## gas-phase reaction CoCp(CO)(NH3) → CoCp(CO) + NH3
CCSD(T)//PBE0-D3(BJ) results
remark: a ground state's spin is unsure; a large T1 diagnostic
enthalpy of bond dissociation at 298 K: 50.8 kJ mol⁻¹